First-principles data

Within GGA-PBE, LuAlGa$_2$O$_6$ in Cm is found to have a formation energy of -2.55 eV/atom. ordered Mg$_{0.5}$Zn$_{0.5}$O in C2/m was studied in GGA-PBE, where its formation energy equals -2.01 eV/atom. Hf$_2$NbZr$_3$C$_3$N$_3$ in P31m was studied in RPBE (remark: doubtful: it includes the strain energy of another functional's geometry), where its formation energy equals -1.07 eV/atom. Si$_3$CGe$_2$ in P3m1 was studied in GGA-PBEsol, where its formation energy equals 0.34 eV/atom. hexagonal InGaO$_3$ in P6$_3$/mmc was studied in SevenNet-l3i5 (machine-learned potential), where its formation energy equals -1.72 eV/atom. Nb2CP in P63/mmc was studied in GGA-PBEsol, where its formation energy equals -0.90 eV/atom. Within GGA-PBE, YSc$_4$AlGaN$_7$ in Cm (remark: doubtful: it includes the strain energy of another functional's geometry) is found to have a formation energy of -1.41 eV/atom. Hf$_3$Se$_5$S in P31m was studied in DFT-LDA (remark: doubtful: it includes the strain energy of another functional's geometry), where its formation energy equals -1.38 eV/atom. ordered In$_{0.75}$Ga$_{0.25}$N in Cm was studied in PET-OMat-S (machine-learned potential), where its formation energy equals -0.06 eV/atom. C54 TiGe$_2$ was studied in r²SCAN, where its formation energy equals -0.40 eV/atom. ordered Zr$_{0.5}$Ti$_{0.5}$N in P4/mmm was studied in GGA-PBE, where its formation energy equals -1.68 eV/atom. Within MACE-MPA-0 (machine-learned potential), Fe$_5$Co$_2$MnPtNi in Pm is found to have a formation energy of 0.00 eV/atom. TaMoC$_2$ in P$\bar{6}$m2 was studied in r²SCAN, where its formation energy equals -0.25 eV/atom. Within PBE+D3(BJ), a two-dimensional (2D) nanosheet of ordered Hf$_{0.8}$Zr$_{0.2}$S$_2$ in C2/m (layer count 1) is found to have a formation energy of -1.60 eV/atom. Within r2SCAN+D3(BJ), ordered Sn$_{0.5}$Ge$_{0.5}$Se$_2$ in P2/m (remark: doubtful: it includes the strain energy of another functional's geometry) is found to have a formation energy of -0.29 eV/atom. Within r²SCAN, WMoC in Pnc2 is found to have a formation energy of -0.11 eV/atom. Co$_2$Ta$_5$NbS$_{12}$ in P321 was studied in GGA-PBE (remark: doubtful: it includes the strain energy of another functional's geometry), where its formation energy equals -1.00 eV/atom. LaLuO$_3$ in P2$_1$/m was studied in GGA-PBE, where its formation energy equals -3.51 eV/atom. Within SevenNet-l3i5 (machine-learned potential), Mn$_4$Fe$_8$CoNi$_3$ in I4mm is found to have a formation energy of -0.02 eV/atom. Nb$_3$Co$_8$Al in C2/m was studied in GGA-PBE, where its formation energy equals -0.25 eV/atom. Within r²SCAN, GaB2Al3N6 in P31m is found to have a formation energy of -1.20 eV/atom. Within GGA-PBEsol, CeLaH$_4$ in R$\bar{3}$m is found to have a formation energy of -0.59 eV/atom. A two-dimensional (2D) nanosheet of ordered GeS$_{0.5}$Se$_{0.5}$ in P2$_1$/m (layer count 1) was studied in GGA-PBE (remark: doubtful: it includes the strain energy of another functional's geometry), where its formation energy equals -0.22 eV/atom. Within DFT-LDA, Bi$_2$Sb$_2$Te$_5$Se in Cm (remark: doubtful: it includes the strain energy of another functional's geometry) is found to have a formation energy of -0.17 eV/atom.